r2SCAN+D3(BJ)-ATM run on monoclinic ordered MoS₁.₂₅Te₀.₇₅ (No. 6) finished: calculated widest gap in the density of states around E_F = 0.706 eV, calculated energy gap between occupied and unoccupied states = 0.706 eV
PBEsol run on monoclinic FeTi₅N₆ (No. 12), (010)-oriented surface, 8.9 Å film (remark: not the ground state) finished: work function Φ = 3.47 eV
PBEsol run on tetragonal ordered Zr₀.₈₇₅Ti₀.₁₂₅N (No. 123), neutral vacancy on the zirconium sublattice (VZr) (site 2 of 3), 32-atom cell, from the pure elements (remark: doubtful) finished: formation energy = 3.84 eV
MACE-MPA-0 (machine-learned potential) run on trigonal ordered ZnS₀.₂₅Te₀.₇₅ (No. 156), gold on the zinc site (AuZn) (site 4 of 4), 1 in 16 finished: substitution energy = 1.24 eV
r²SCAN run on orthorhombic Al₄AgNiCo₂ (No. 65), (100)-oriented surface, 6.0 Å film finished: γ_surf = 1.84 J/m2
HSE06 run on orthorhombic ordered GaP₀.₄Sb₀.₆ (No. 44), (100)-oriented surface, 4.1 Å film finished: nearest-neighbor distance averaged over all atoms = 2.400 angstrom, z_max − z_min of the slab's atomic positions = 3.396 angstrom, shortest interatomic distance d_min = 2.295 angstrom
PBEsol+DMFT run on trigonal SnFe₅ (No. 164) finished: highest long-lived on-site d-electron moment in the paramagnetic (PM) phase = 2.276 Bohr magnetons, max. instantaneous d moment = 2.576 Bohr magnetons
LDA run on rhombohedral ZnNi₂Co (No. 166) finished: DOS within ~0.2 eV of E_F = 1.052 states/eV per atom, average Fermi velocity = 3.004 10⁵ m/s, spin polarization near E_F = -59.78 %, maximum local spin moment = 1.693 Bohr magnetons